Task: estimate the PBEsol result for the band of the O-H stretch of hydrogen-bonded OH bonded to Si (the lower in wavenumber of 2 such; one mode per cell) at the reacting site after the step O-H* + SiMe2(NMe2)2 → O-SiMe2(NMe2)* + HNMe2 on α-cristobalite SiO₂(101) slab bearing 4.9 single silanols (≡Si-OH) per square nanometer of surface (A_cell = 1.6 nm²) (remark: the product may have lower forms).
Answer: bond length averaged over the stretching bonds 1.082 Å

Q: What does HSE06 on r2SCAN geometries give for an O atom (bonded to 2 In and 2 Zn at 1.95 to 2.50 Å) in a-InGaZnO₄ (cooling rate 270 K/ps) (pristine, quenched model 8) (remark: such values missed their lab check; a learned potential made the glass)?
A: The C_Q(¹⁷O) is 2.26 MHz.

Q: What does HSE06 give for a Fe_Hf center in m-hafnium(IV) oxide (charge +1, spin 5/2, about C1 symmetry, nucleus: O with 1 Fe at 2.21 Å and 2 Hf at 2.21 to 2.25 Å, 2.21 Å from the atom with the most spin)?
A: The ¹⁷O isotropic hyperfine coupling constant is -18.5 MHz, the ¹⁷O dipolar hyperfine coupling T (A∥ = a_iso + 2T) is -24.3 MHz, the ¹⁷O quadrupole coupling constant is -14.5 MHz, the ηQ is 0.19, the spin density integrated over the atom's Voronoi cell is 0.943 electrons and the s-orbital spin population in the atom's PAW sphere is 0.018 electrons.

Q: What does harmonic transition-state theory on RPBE//rev-vdW-DF2 give for the reaction CH3CH(CH3)CH2CH(CH3)CH3* → CH3CH(CH3)CH2C(CH3)CH3* + H* on Ru(0001)?
A: The log10(k_rev/s⁻¹) at 300 °C, per site at unit coverages is 7.9 and the common logarithm of the reaction probability per molecule striking the surface from the gas at 300 °C is -18.9.

Q: What does rev-vdW-DF2//r2SCAN+rVV10 give for the reaction AcOH → C2H4O2* (in which the surface's Si-Si bond parts; AcOH = acetic acid) on 2×1-reconstructed Si(100) with both atoms of each dimer terminated by one H apiece (slab cell with a surface area of 1.18 nm²) (remark: r2SCAN+rVV10 missed its lab check on barriers)?
A: The ΔE‡ (from the adsorbed state) is 1.50 eV and the ΔE‡ relative to the separated reactants is 1.18 eV.

Task: estimate the r2SCAN+rVV10 result for a surface Al atom (bonded to 4 O, and to Si of the adsorbate; 1.4 Å below the adsorbate-free surface's top heavy atom) beside reacted SiH2 (turned into H3OSi (with OH from the slab, on Al)) on amorphous Al₂O₃ surface with OH at an areal density of 7.2 nm⁻² (surface coverage 0.90 nm⁻²) (remark: one small patch, and a learned potential made the glass; the surface is metastable, as it has a lower form; other products may be lower).
Answer: smallest bond length d(Al–O) 1.77 Å, maximum Al–O bond length 2.17 Å and r(Al_surf–Si_ads) 2.46 Å

Task: estimate the HSE06 result for a Si dangling bond, Si_3 backbonds, near the SiO₂/Si₀.₇₅Ge₀.₂₅(001) interface with Si₀.₇₅Ge₀.₂₅ pseudomorphic to Si (0.8 Å into the Si0.75Ge0.25 from interface 2, total charge 0, reaction: Si-H → bare Si + H in a nearby bond) (remark: one path at one site in one model; more than one step, with one saddle converged; this method missed its lab check).
Answer: Ea,fwd 2.46 eV

Q: What does rev-vdW-DF2 give for Mo(N(CH3)2)4 adsorbed on Mo(110) precovered with 11.4 H per nm² (lateral cell area: 1.75 nm²)?
A: The net Bader charge of the adsorbate is -0.31 e, the ΔWF on adsorption is -1.39 eV and the ω_max of the adsorbate (harmonic) is 3111 1/cm.

Task: estimate the DD-PBE0 result for the +2 charge state of a peroxide created by self-trapping of holes in a-In-Ga-O (In-to-Ga ratio of 3 to 1) (on atoms at most a few Å from an O site at the VB maximum, starting bond distances to Ga/In/In = 1.90/2.13/2.18 Å) (remark: a learned potential made the glass; not checked against measurements, and a related check on crystals missed; one site in one model; includes a lasting rearrangement of the glass).
Answer: charge-state transition level (+2/0) under the CBM 1.44 eV and charge-state transition level (+2/0) referenced to the VBM 1.59 eV